Crystal  Symmetry  Theory  Remark  E_mix (ref. Rb2NbCl4Br2 and Cs2NbCl4Br2, both I4/mmm) [meV/atom]
Br2 Cl4 Cs1 Nb1 Rb1  No. 119  TPSS  doubtful: it includes the strain energy of another functional's geometry  1.105